r2SCAN gives Os on the In site (Os<sub>In</sub>) in zinc-blende InP (global-minimum configuration found for each charge state) an isotropic elastic dipole in charge state +1 with the Fermi level at the VBM (positive for lattice expansion) of -6.3 eV.